Formula	Symmetry	Theory	Result	experiment
K₂TiSi₃O₉	R3	r²SCAN+rVV10	crystal density 2.79 g/cc; E_compound − E_competing phases 13 meV per atom; cohesion energy 6.12 eV per atom	-
SrAuO₂	C2/m	r2SCAN	crystal density 8.31 g/cc; E_compound − E_competing phases 47 meV per atom; cohesion energy 4.39 eV per atom	-
Zr₂ZnIn₃	I-4m2	r²SCAN+rVV10	crystal density 7.96 g/cc; E_compound − E_competing phases 11 meV per atom; cohesion energy 4.00 eV per atom; DOS at the Fermi level 0.33 per eV per atom	-
CrTiVTe₄	Cm	r2SCAN	crystal density 6.19 g/cc; E_compound − E_competing phases 22 meV per atom; cohesion energy 3.77 eV per atom	-
O-form P₂O₅	-	r2SCAN	crystal density 2.66 g/cc; E_compound − E_competing phases 7 meV per atom; cohesion energy 5.11 eV per atom	density = 2.737 g/cm³ (R (orthorhombic), 300 K, pycnometry); P4O10 (phase not stated): cohesive energy = 1612.8 kcal/mol (crystalline, atomization enthalpy at 298 K, thermochemical enthalpies)
Zr₂TaC₂	C2/c	r2SCAN	crystal density 8.71 g/cc; E_compound − E_competing phases 48 meV per atom; cohesion energy 7.73 eV per atom; DOS at the Fermi level 0.32 per eV per atom	-
monoclinic Gd₂O₃	-	r2SCAN	crystal density 8.32 g/cc; E_compound − E_competing phases 22 meV per atom; cohesion energy 7.00 eV per atom	density = 8.298 g/cm³ (monoclinic)
GaAlN2	P3m1	r²SCAN+rVV10	crystal density 4.77 g/cc; E_compound − E_competing phases 8 meV per atom; cohesion energy 5.28 eV per atom	-
Y₂HfO₅	Cmcm	r2SCAN	crystal density 5.84 g/cc; E_compound − E_competing phases 50 meV per atom; cohesion energy 7.43 eV per atom	-
Mn₂VO₅	Pnma	r2SCAN	crystal density 4.14 g/cc; E_compound − E_competing phases 33 meV per atom; cohesion energy 5.45 eV per atom	-
CaLaHg₆	P-6m2	r2SCAN	crystal density 11.32 g/cc; E_compound − E_competing phases 11 meV per atom; cohesion energy 1.56 eV per atom; DOS at the Fermi level 0.66 per eV per atom	-
kagome-staircase Co₃V₂O₈	-	r²SCAN+U	crystal density 4.69 g/cc; E_compound − E_competing phases -27 meV per atom	density = 4.7 g/cm³ (orthorhombic)
InSbTe₄	C2/m	HSE06+D3	crystal density 7.13 g/cc; E_compound − E_competing phases 83 meV per atom	-
Sr₄Ag₃Zn	Pmm2	r2SCAN	crystal density 4.85 g/cc; E_compound − E_competing phases 0 meV per atom; cohesion energy 2.42 eV per atom; DOS at the Fermi level 0.57 per eV per atom	-
tetradymite-type Bi₂Te₂Se	-	r²SCAN+rVV10	crystal density 7.56 g/cc; E_compound − E_competing phases -12 meV per atom; cohesion energy 2.91 eV per atom	density = 8.08 g/cm³ (kawazulite, calculated from X-ray cell)
Pt₂InBi	P-6m2	r2SCAN	crystal density 13.75 g/cc; E_compound − E_competing phases 10 meV per atom; cohesion energy 4.47 eV per atom; DOS at the Fermi level 0.40 per eV per atom	-
MgAg3Ga	P21/c	r2SCAN	crystal density 8.02 g/cc; E_compound − E_competing phases 26 meV per atom; cohesion energy 2.71 eV per atom; DOS at the Fermi level 0.27 per eV per atom	-
ordered InTe₀.₅S₀.₅	P3m1	vdW-DF-cx	crystal density 4.44 g/cc; E_compound − E_competing phases 168 meV per atom	-
Pd6Ag3Te	P21/m	r2SCAN	crystal density 11.02 g/cc; E_compound − E_competing phases 8 meV per atom; cohesion energy 3.70 eV per atom; DOS at the Fermi level 0.40 per eV per atom	-
ScPtSn	P-62c	PBEsol	crystal density 10.43 g/cc; E_compound − E_competing phases -95 meV per atom; DOS at the Fermi level 0.43 per eV per atom	-
Sc₄CoZn₃	P4/mmm	r2SCAN	crystal density 5.08 g/cc; E_compound − E_competing phases 3 meV per atom; cohesion energy 3.55 eV per atom; DOS at the Fermi level 0.59 per eV per atom	-
rock-salt HfB	Fm-3m	r2SCAN	crystal density 11.18 g/cc; cohesion energy 6.78 eV per atom; DOS at the Fermi level 0.512 per eV per atom	density = 12.8 g/cm³ (cubic)
AgAlGeSe₄	I-4	r2SCAN	crystal density 4.88 g/cc; E_compound − E_competing phases -1 meV per atom; cohesion energy 3.48 eV per atom	-
Na₃Sn₄S₈	C2/m	r²SCAN+rVV10	crystal density 3.98 g/cc; E_compound − E_competing phases 59 meV per atom; cohesion energy 3.57 eV per atom; DOS at the Fermi level 0.17 per eV per atom	-